At the r²SCAN+U+rVV10 level, TlMn₂Br₆ in #162 shows a band centre from the valence band top (filled shells, Br 4p) of -2.29 eV. According to r²SCAN, Sr₃MgH₈ in #186 has an electron mass (in the ab plane) of 0.75 m_e and an electron mass (along c) of 0.57 m_e.